transition-state theory on optB88-vdW//r2SCAN+rVV10 (no better than guessing on published processes) predicts that the initial uptake of tetrakis(dimethylamido)hafnium after the inhibitor aniline (100 Pa; a layer with a one-molecule gap in each cell wherever it stays) on bare W(110) vs. amorphous Si₃N₄ (4.3 nm⁻² NH₂, 4.3 nm⁻² NH) (precursor at 10 Pa) (remark: r2SCAN+rVV10 missed its lab check on sticking probabilities; first steps on ideal surfaces, not a film's selectivity; one patch of a glass that a learned potential made; the slab has a lower form; this approach missed its lab check on selectivity; uptake on W(110) may be too high) has a log10 of the uptake rate on W(110) over that on Si3N4 (150 °C) of 0.3, a log10 of the uptake rate on W(110) over that on Si3N4 (250 °C) of 1.9 and a log10 of the uptake rate on W(110) over that on Si3N4 (350 °C) of 3.3.